Simulation summary

RbAuHgS2 (P-1, #2), As replacing S, 1 in every 12 substituted / r²SCAN / largest spin moment on one atom 0.231 μB
SrPtPoO6 (11-20) surface (P312, #149), thickness t = 8.1 Å / r2SCAN+D3(BJ) / surface energy 1.54 J/m²
Sr2Au3ZnGa4 (P-4m2, #115), neutral Au-on-Zn antisite defect, relative to the pure elements, supercell of 40 atoms / PET-OMAD-S (machine-learned potential) / defect formation energy -0.47 eV
BaMgRu2O8 (I-4, #82) / TASK / largest spin moment on one atom 1.097 μB
Sr2SnI6 (C2/m, #12) / r2SCAN+rVV10 / hole mass (harmonic mean over directions) 1.182 m_e
Pt3S2Te2Se2, 2D sheet / SCAN / electron affinity 4.34 eV
In3GaSe2S2 (Pm, #6) / HSE06@PBE / calculated band gap 1.36 eV
Ga2Al3AsSb4 (P1, #1), Te replacing Sb (site 2 of 4), 1 in every 12 substituted / r²SCAN / calculated widest gap near the Fermi level 0.718 eV / calculated gap between filled and empty levels 0.000 eV
Fe3CoPtNi3 (P4mm, #99), Pd replacing Ni (next to 4 Fe, 4 Ni and 4 Pt), 1 in every 12 substituted / PET-OMat-S (machine-learned potential) / substitution energy 0.31 eV
Ga6P5Sb (010) surface (Cm, #8), thickness t = 17.6 Å / r2SCAN+rVV10 / surface energy 1.09 J/m²
PdNiGe (P4/nmm, #129), Al replacing Pd, 1 in every 8 substituted / PBEsol / substitution energy 1.58 eV
Cd3HgTe4 (Amm2, #38), As replacing Te (next to 4 Cd), 1 in every 16 substituted / r²SCAN / lattice constant a 4.616 Å / lattice constant b 9.237 Å / lattice constant c 13.04 Å / mean distance from the doped site to its 4 nearest neighbours 2.591 Å / change in volume per atom -1.608 %
ZrSnS3Se (Pmn21, #31), 2D sheet, 1-layer slab / HSE06+D3 / cleavage energy 0.22 J/m²
BaAg6In6 (C2/m), neutral Ba-on-In antisite (site 3 of 3), 26-atom cell / LDA / density of states within about 0.4 eV of the Fermi level 0.362 states/eV per atom
Pt7Pd (Fm-3m, #225), Al replacing Pt (next to 12 Pt), 1 in every 28 substituted / MS-B86bl / density of states within about 0.4 eV of the Fermi level 1.354 states/eV per atom
Sc2Ge2Se5 (010) surface (Cm, #8), thickness t = 5.5 Å / r²SCAN / electron affinity 3.45 eV
MgCd7S4Se4 (P1), Zn substituting for Cd (site 2 of 7), 1 in 14 / PBEsol / substitution energy -0.17 eV
ZrIn2Ga (I4/mmm, #139), neutral Zr-on-In antisite defect, cell size N_atoms = 36 / PBEsol / density of states within about 0.4 eV of the Fermi level 0.377 states/eV per atom
Mg2RhAl4Ge2 (C2/m, #12), Sn replacing Al, 1 in every 16 substituted / PBEsol / substitution energy 1.05 eV
Nb4GeC2Sb (P-6m2), neutral Sb interstitial, 32-atom cell, from the pure elements / SCAN+rVV10 (remark: doubtful: it includes the strain energy of another functional's geometry) / defect formation energy 3.36 eV
HfS2 (R-3m, #166), 2D sheet, 3-layer slab / r2SCAN+D3(BJ) / electron affinity 5.19 eV
CsPdTe (C2/m, #12) / r²SCAN / density of states within about 0.2 eV of the Fermi level 0.295 states/eV per atom
rutile CrO2 (100) surface, thickness t = 8.8 Å / PBEsol / work function 5.99 eV
VMo3 (110) surface (Fm-3m, #225), thickness t = 6.5 Å / PBEsol / surface energy 3.27 J/m²